First-principles data

At the G0W0 from r2SCAN level, BPH4 in #38 shows a theoretical difference between the direct and fundamental G0W0 band gaps without excitonic effects of 0.07 eV. According to ensemble Monte Carlo (on r2SCAN's valleys corrected by HSE06), CdZnInSbTe2 in #8 (bands: hse06, direction: fastest, kelvin: 300, field: 100, length: 50) has an electron peak velocity v_peak of 1.58 10⁷ cm/s, an E-field to attain 90% of max. electron velocity of 4.9 kV/cm, an electron peak-velocity field of 6.6 kV/cm, a drop in electron drift velocity from its peak to its value at twice the peak field of 33 %, an electron v_d (100 kV/cm) of 0.46 10⁷ cm/s and a mean electron energy ⟨E⟩ (F = 100 kV/cm) of 0.958 eV. At the DFT (r2SCAN) level, Ta9Ir8AuGa2Ge7 in P3m1 shows an average volume per atom of 18.0 Å3/atom. Measurements on Ba3(PO4)2 (R-3m) find a formation enthalpy of -4174 kJ/mol (298.15 K). According to DFT (r2SCAN), tribarium phosphate in #166 has a ΔH_f of -3.15 eV per atom. At the DFT (r2SCAN) level, SrAlO3 in #221 shows a crystal density of 4.93 g/cm^3, a formation energy with respect to competing phases of 93 meV atom⁻¹, a cohesion energy of 5.64 eV per atom and a DOS(E_F) of 0.50 per eV per atom. According to r2SCAN0, CsYHf2O6 in P2/m has a ΔH_f of -3.50 eV per atom. According to r2SCAN, of the electrons alone, at long wavelengths, YAl7N8 in #156 has a Δn of 0.008 and a RI of 2.148. According to hybrid DFT (HSE06), TlGe2BO6 in #88 has a theoretical electronic band gap of 5.56 eV. At the DFT (r2SCAN) level, Y2Si3O3N4 in #113 shows an average volume per atom of 11.8 Å3/atom. According to r2SCAN, with independent particles, Bi2MoO6 in Pca21 (gap: own, wavelength: 633, height: 127) has a largest principal refractive index at 633 nm of 2.71. According to DFT (r2SCAN), a (100)-oriented Lu2Sc2C3 surface in #199 has a surface energy σ of 1.80 J m⁻². According to DFT (r2SCAN), CoNi3Be5 in #65 has a magnetization M of 0.00 μ_B/atom.